## GdAu2 (space group P6/mmm)
r2SCAN results
net magnetization: 2.5 Bohr magnetons per atom

## KNaPbCl6 (space group P-31c)
r²SCAN+rVV10 results
ρ: 2.99 g cm⁻³
signed distance to the hull of all other phases (positive above): 37 meV per atom
atomization energy per atom: 2.95 eV per atom

## MnO (space group Pm)
r²SCAN+U results
maximum magnetic moment on an individual atom: 4.12 Bohr magnetons
magnetization: 0.00 T
energetic preference for ferromagnetism over the lowest-lying alternative ordering: -136 meV per magnetic atom
experimental value: MnO (Fm-3m): ordered moment = 5 μB (for Mn, neutron diffraction)

## KSb2Cl7 (space group Ima2)
r²SCAN+rVV10 results
formation energy from the elements: -1.3 eV per atom